First-principles data

crystal	space group	method	La 5d PDOS at E<sub>F</sub> (states/eV/La atom)	La 4f PDOS at E<sub>F</sub> (states/eV/La atom)	Ru 4d PDOS at E<sub>F</sub> (states/eV/Ru atom)	Rh 4d PDOS at E<sub>F</sub> (states/eV/Rh atom)
La<sub>4</sub>RuRh<sub>2</sub>	C2/m	DFT (r2SCAN)	0.53	0.049	0.16	0.16